DFT results

r2SCAN+rVV10 run on AlCl₃/α-cristobalite SiO₂(101) with 4.9 F nm⁻², undissociated, 0.61 molecules/nm² finished: distortion energy of the surface on adsorption = 0.14 eV, adsorbate distortion energy = 0.16 eV, interaction energy of the deformed adsorbate and surface = -1.03 eV, Ec^nl contribution to E_ads = -0.27 eV, ΔZPE_ads = 0.02 eV, highest harmonic ν̃ of the adsorbate = 605 1/cm
DFT-r2SCAN run on InGaZnO4 (space group P2/m), vacancy of In, with its cations ordered, on the In site with 6 O neighbours at a mean 2.19 Å, net spin 1 μB at charge -2 and 0 μB at charge -3 (remark: from an extrapolated curve; such values missed their lab check) finished: reorganisation energy λ for q = -2, starting at the q = -3 equilibrium geometry = 0.34 eV, Huang–Rhys factor for lattice relaxation after the charge-state change -3 → -2, evaluated in charge state -2 = 6.6
DD-RSH-CAM run on sapphire (Al₂O₃), substitutional Ni impurity at the Al site (remark: this charge state isn't settled) finished: nearest-neighbour Ni–O distance, charge state -2 = 1.98 Å, Ni displacement from the ideal lattice site, charge state -2 = 0.29 Å
PBEsol with a finer k-mesh on r2SCAN+rVV10 geometries run on shorted capacitor of (0001)-oriented wurtzite-type AlN with (001)-oriented, SrO-terminated SrNbO₃ electrodes, film thickness 8 cation planes, cubic perovskite SrNbO₃ electrodes strained to the film, sharp interfaces, single domain (remark: the same calculation in HSE06 missed its lab check; the electrode is strained by up to 5.7%; an electrode reconstructed; sensitive to spin) finished: EC − EF at the interface that the polarisation points away from = 3.39 eV, n-type SBH (polarization into the interface) = 0.46 eV, hole barrier Φh at the interface with negative bound polarization charge = 0.73 eV, hole Schottky barrier height with polarization pointing toward the interface = 3.65 eV
rev-vdW-DF2//r2SCAN+rVV10 run on clean tungsten (110) surface, bis(ethylbenzene)molybdenum adsorbed on a full inhibitor layer of ethanol (bound by EtOH → C2H5O* + ½ H2; 6.7 per nm²), less one molecule per cell,, supercell area of 1.48 nm² (remark: not checked against measurements; a better pose may have been missed; the reference layer relaxed to a lower form) finished: molecular ΔE_ads (negative for binding) = -0.42 eV
a collision-limit estimate on r2SCAN-D4//PBE0-D3(BJ) run on gas-phase reaction WOF4 → WOF3 + F (remark: not checked against measurements) finished: upper-bound log10 k(p→∞) at 200 °C, with k in s⁻¹ = -42.5, upper-bound log10 k(p→∞) at 300 °C, with k in s⁻¹ = -31.9, upper-bound log10 k(p→∞) at 400 °C, with k in s⁻¹ = -24.4
r2SCAN+rVV10 run on wurtzite AlN with Be on 12.5% of the cation sites and compensating vacancies on 4.17% of the N sites, stress-free, one quasi-random Al42Be6N46 cell, single domain (remark: this method missed its lab check) finished: piezoelectric strain coefficient d33 = 5.5 pm/V, piezoelectric strain coefficient d31 = -2.3 pm/V, piezoelectric strain coefficient d15 = -2.5 pm/V, thin-film piezoelectric coefficient d33,f along c, substrate-clamped = 4.17 pm/V
scalar-relativistic CCSD(T) run on neutral He atom interacting with a neutral Zr atom in vacuum, lowest-energy state found, with respect to the isolated atoms (remark: not checked against measurements) finished: interaction potential at an internuclear distance of 0.7 Å = 75.44 eV, interaction potential at an internuclear distance of 0.8 Å = 48.23 eV, interaction potential at an internuclear distance of 0.9 Å = 31.71 eV, interaction potential at an internuclear distance of 1 Å = 21.03 eV, interaction potential at an internuclear distance of 1.1 Å = 13.90 eV, interaction potential at an internuclear distance of 1.2 Å = 9.096 eV
DFT-r2SCAN run on amorphous In-Ga-Zn-O (In:Ga:Zn = 2:1:1), O atom (bonded to 1 In, 1 Ga and 1 Zn; 3.12 Å from the defect) at an O vacancy holding one H (charge +1; as H on metal; the missing O was bonded to 2 In and 2 Zn; nearest metals Zn at 1.8 Å, Zn at 2.0 Å, In at 2.3 Å, In at 2.6 Å and Ga at 3.4 Å) (remark: not checked against measurements; a learned potential made the glass; without the cell's charged background, about 0.2 eV higher per unit of positive charge; with the core hole its sign may differ) finished: initial-state chemical shift of the O 1s binding energy from its mean in the defect-free film = 0.14 eV, O 1s BE shift (initial state only, same atom, defective minus pristine) = 0.08 eV
r2SCAN+rVV10 run on amorphous HfO2 with 6.7 OH per nm², HfI4 adsorbed on a full inhibitor layer of trimethoxy(propyl)silane (bound by Si(nPr)(OMe)3 + H* → SiC5H13O2* + CH4O; 2.5 per nm²), less one molecule per cell,, 1.19 nm² cell (remark: not checked against measurements; includes a rearrangement of the surface; one patch of a glass that a learned potential made) finished: molecular ΔE_ads (negative for binding) = -1.37 eV
DFT-r2SCAN run on amorphous In-Ga-Zn-O (In:Ga:Zn = 1:1:2), In atom (bonded to 6 O; 2.71 Å from the defect) at interstitial H (charge +1; as a hydroxyl; nearest metals Zn at 2.2 Å, Zn at 2.5 Å, Zn at 2.5 Å, In at 2.7 Å and Zn at 3.1 Å) (remark: not checked against measurements; a learned potential made the glass; without the cell's charged background, about 0.2 eV higher per unit of positive charge; with the core hole its sign may differ) finished: initial-state chemical shift of the In 1s binding energy from its mean in the defect-free film = -0.26 eV, In 1s BE shift (initial state only, same atom, defective minus pristine) = 0.39 eV
DFT-r2SCAN run on titanium at the coincidence-lattice interface of copper (111) with the nitrogen-terminated (0001) face of WC-type TaN, substituting for Cu 0.3 Å from the interface plane, one solute atom per 0.66 nm², matched at 4:3 surface cells, rotated by 30°, TaN strained by -0.6% and -0.6% (remark: not checked against measurements; an idealized interface, with no sites tried inside the TaN; the two sides sheared, so it depends on the coverage) finished: solute segregation energy, referenced to a substitutional site in bulk Cu (negative values favour segregation) = -3.12 eV
CCSD(T)//ωB97X-D3(BJ) run on gaseous [CuI]2, name: copper monoiodide dimer (remark: not checked against measurements; probably a little low, as the bonds to iodine come out too short) finished: EA_vert = 0.67 eV, VDE of the anion after isomerisation = 2.28 eV
CCSD(T)//ωB97X-D3(BJ) run on dissociative electron attachment to gas-phase PH₂(vinyl) yielding PH₂⁻ and neutral C₂H₃ (remark: not checked against measurements) finished: thermodynamic threshold (T = 0 K) = 2.19 eV
optB88-vdW//rev-vdW-DF2 run on surface reaction CH₃C(CH₂)(CH₃)N_ads → CH₃C(CH₃)N_ads + CH₂_ads on Al₃Ta(110), Al termination (remark: the same calculation in rev-vdW-DF2 missed its lab check) finished: activation energy (Ea) relative to the adsorbed reactant state = 0.94 eV
transition-state theory on optB88-vdW//r2SCAN+rVV10 (no better than guessing on published processes) run on clean TiN(100) versus amorphous SiO₂ with a surface OH density of 4.1 per nm², initial uptake of MoCl5 after the inhibitor 3-hexyne (100 Pa; a layer with a one-molecule gap in each cell wherever it stays), P_prec = 10 Pa (remark: r2SCAN+rVV10 missed its lab check on sticking probabilities; first steps on ideal surfaces, not a film's selectivity; one patch of a glass that a learned potential made; the slab has a lower form; this approach missed its lab check on selectivity; uptake on SiO2 may be too low; uptake on TiN(100) is rough) finished: lg of the uptake rate on TiN(100) relative to that on SiO₂, at 250 °C = 0.0, lg of the uptake rate on TiN(100) relative to that on SiO₂, at 400 °C = 0.4, lg of the uptake rate on TiN(100) relative to that on SiO₂, at 550 °C = 1.0
rev-vdW-DF2 run on the reaction CoCp2* → Co(cyclo[CCHCHCHCH])(Cp)* + H* on Al/Co-terminated CoAl(110) (remark: this method missed its lab check; the program warned about an electronic state) finished: activation energy (Ea) relative to the adsorbed reactant state = 0.08 eV
CCSD(T)//PBE0-D3(BJ) run on the gas-phase reaction SiH3(NEt2) → SiH(NEt2) + H2 finished: enthalpy of reaction at 298 K = 143.9 kJ mol⁻¹
CCSD(T)//ωB97X-D3(BJ) run on gas-phase dissociative ionization e⁻ + CH2Ph → C7H6⁺ (SMILES [CH]c1ccccc1) + H + 2 e⁻, parent molecule: benzyl radical (remark: not checked against measurements) finished: thermodynamic threshold (T = 0 K) = 12.13 eV
DFT-r2SCAN run on amorphous In-Zn oxide (In:Zn = 2:1), In atom (neighbours O at 2.05, 2.12, 2.18, 2.29, 2.31 and 2.54 Å; nearest metal In at 3.23 Å; 4.47 Å from the defect) at an O vacancy (charge +1; the missing O was bonded to 4 In; nearest metals In at 1.7 Å, In at 2.4 Å, In at 2.5 Å, In at 2.8 Å and Zn at 3.6 Å) (remark: not checked against measurements; a learned potential made the glass; it may ionize in a larger cell; this method's Ga and In couplings were 30 to 70% too small in two measured radicals; the isotropic part lacks core polarization; this form is never the stable one in HSE06) finished: ¹¹⁵In isotropic hyperfine coupling constant = 59.4 MHz, ¹¹⁵In HFCC (smallest-magnitude principal component) = 58.1 MHz, A_mid(¹¹⁵In) (hyperfine principal value of intermediate magnitude) = 58.7 MHz, ¹¹⁵In hyperfine interaction along the principal axis of strongest coupling = 61.5 MHz
RPBE//r2SCAN+rVV10 run on otherwise H-covered Si(001)-2×1, reaction SnCl4(g) → SnCl3* + Cl* (dissociative adsorption; SnCl3 goes to the Ge atom and Cl to the Si atom) at neighbouring atoms of two dimers in one row (bare Si and bare Ge), 2.36 nm² cell (remark: not checked against measurements) finished: precursor-state adsorption energy before reaction (negative = bound) = 0.17 eV, energy change on going from the separated reactants to the product = -2.28 eV
DFT-r2SCAN run on wurtzite AlN with 4.17% of the anions replaced by As, Al₄₈N₄₆As₂ supercell, cell relaxed to zero stress, no domain walls (remark: the same calculation in r2SCAN+rVV10 missed its lab check) finished: piezoelectric strain coefficient d33 = 4.6 pm/V, piezoelectric strain coefficient d31 = -1.8 pm/V, piezoelectric strain coefficient d15 = -2.4 pm/V, thin-film piezoelectric coefficient d33,f along c, substrate-clamped = 3.68 pm/V
transition-state theory on r2SCAN+rVV10 run on clean molybdenum (110) surface, TaCl5 adsorbed, supercell area of 1.12 nm² finished: kB T² d ln k_des/dT for molecular desorption at 250 °C = 4.66 eV, lg(A/s⁻¹) for desorption of the undissociated molecule, T = 250 °C = 17.4, log10 of the molecular desorption rate constant in s⁻¹ at 150 °C = -38.1, log10 of the molecular desorption rate constant in s⁻¹ at 250 °C = -27.5, log10 of the molecular desorption rate constant in s⁻¹ at 350 °C = -20.3, log10 of the molecular desorption rate constant in s⁻¹ at 450 °C = -15.1
rev-vdW-DF2 run on the reaction Ru(C2H5)Cp(CO)2* → Ru(C2H4)Cp(CO)2* + H* on Ru(10-11) (remark: this method puts whole depositions too far uphill; a ligand is bound by another atom than usual) finished: surface reaction energy ΔE, each adsorbate in its own cell = -1.92 eV